Computed values

1. AlP (F-43m) with S on 3.12% of the P sites (7.6×10²⁰ cm⁻³), periodic array of neutral dopants, at the undoped r2SCAN lattice, no spin-orbit coupling: LAK on r2SCAN geometries (remark: not checked against measurements) number of free electrons per dopant 1
2. wurtzite-structure CdSe (P6₃mc) with an Al concentration of 1.1×10²¹ cm⁻³, i.e. 6.25% of the Cd replaced, periodic array of neutral dopants, at the undoped r2SCAN+rVV10 lattice, no spin-orbit coupling: HSE06 on r2SCAN geometries (remark: not checked against measurements) number of free electrons per dopant 1, calculated band gap of the undoped host 1.565 eV
3. MgZnO₂ (Pmc2₁) with 12.5% Si substitution for Mg (2.6×10²¹ cm⁻³), ordered alloy, periodic array of neutral dopants, at the undoped r2SCAN lattice, no spin-orbit coupling: LAK on r2SCAN geometries (remark: not checked against measurements) number of free electrons per dopant 2
4. α-Ga₂O₃ (R-3c) with Ce at 6.25% of the Ga positions and a dopant density of 2.6 × 10²¹ /cm³, periodic array of neutral dopants, at the undoped r2SCAN lattice, no spin-orbit coupling: DFT (r2SCAN) (remark: not checked against measurements; one dopant per cell can't show mixed charge states; dopant states pin the Fermi level, so the carrier count is an estimate) number of free electrons per dopant 0.09
5. cubic SrTiO₃ (Pm-3m) with W at 3.7% of the Ti positions and a dopant density of 6.2 × 10²⁰ /cm³, periodic array of neutral dopants, at the undoped r2SCAN lattice, no spin-orbit coupling: LAK on r2SCAN geometries (remark: not checked against measurements) number of free electrons per dopant 2
6. AlAs:S (F-43m, N_S = 3.4×10²⁰ cm⁻³, 1.56% of As sites), periodic array of neutral dopants, at the undoped r2SCAN lattice, no spin-orbit coupling: LAK on r2SCAN geometries (remark: not checked against measurements) number of free electrons per dopant 1
7. MgZnO₂:Ce (Pmc2₁, No. 26) with Ce substituting for 3.12% of the Zn (6.6×10²⁰ cm⁻³), ordered alloy, periodic array of neutral dopants, at the undoped r2SCAN lattice, no spin-orbit coupling: LAK on r2SCAN geometries (remark: not checked against measurements; one dopant per cell can't show mixed charge states) number of free electrons per dopant 1
8. BP (F-43m) with Si on 6.25% of the B sites (2.7×10²¹ cm⁻³), periodic array of neutral dopants, at the undoped r2SCAN lattice, no spin-orbit coupling: LAK on r2SCAN geometries (remark: not checked against measurements) number of free electrons per dopant 1
9. C-doped BP (F-43m, 6.25% of B sites substituted, 2.7×10²¹ cm⁻³), periodic array of neutral dopants, at the undoped r2SCAN lattice, no spin-orbit coupling: HSE06 on r2SCAN geometries (remark: not checked against measurements) number of free electrons per dopant 1, calculated band gap of the undoped host 1.964 eV
10. MgZnO₂:Si (Pmc2₁, No. 26) with Si substituting for 3.12% of the Mg (6.6×10²⁰ cm⁻³), ordered alloy, periodic array of neutral dopants, at the undoped r2SCAN lattice, no spin-orbit coupling: LAK on r2SCAN geometries (remark: not checked against measurements) number of free electrons per dopant 2
11. InAlP2 (P-4m2) with Te on 3.12% of the P sites (6.8×10²⁰ cm⁻³), ordered alloy, periodic array of neutral dopants, at the undoped r2SCAN lattice, no spin-orbit coupling: HSE06 on r2SCAN geometries (remark: not checked against measurements) number of free electrons per dopant 1, calculated band gap of the undoped host 2.267 eV
12. Cl-substituted γ-InSe (R3m, 3.12% Cl on the Se site, 5.3×10²⁰ cm⁻³), bulk layered crystal, periodic array of neutral dopants, site beside 3 In (in its layer's upper half, along z), at the undoped r2SCAN+rVV10 lattice, no spin-orbit coupling: LAK on r2SCAN+rVV10 geometries (remark: not checked against measurements) number of free electrons per dopant 1
13. Zn₂SnO₄ (P₄₁₂₂) with W/(W+Sn) = 6.25% (7.7×10²⁰ cm⁻³), periodic array of neutral dopants, at the undoped r2SCAN lattice, no spin-orbit coupling: TASK on r2SCAN geometries (remark: not checked against measurements; one dopant per cell can't show mixed charge states; dopant states pin the Fermi level, so the carrier count is an estimate) number of free electrons per dopant 0.41
14. cubic SrTiO3 (Pm-3m) with Ta on 6.25% of the Ti sites (1.0×10²¹ cm⁻³), periodic array of neutral dopants, at the undoped r2SCAN lattice, no spin-orbit coupling: HSE06 on r2SCAN geometries (remark: not checked against measurements; forms that distort the whole host were lower) number of free electrons per dopant 1
15. cubic ZnS (F-43m) doped with I on 6.25% of the S sites (1.6×10²¹ cm⁻³), periodic array of neutral dopants, at the undoped r2SCAN lattice, no spin-orbit coupling: HSE06 on r2SCAN geometries (remark: not checked against measurements) number of free electrons per dopant 1, calculated band gap of the undoped host 3.355 eV
16. InAlP₂ (P-4m2) with 6.25% Se substitution for P (1.4×10²¹ cm⁻³), ordered alloy, periodic array of neutral dopants, at the undoped r2SCAN lattice, no spin-orbit coupling: TASK on r2SCAN geometries (remark: not checked against measurements) number of free electrons per dopant 1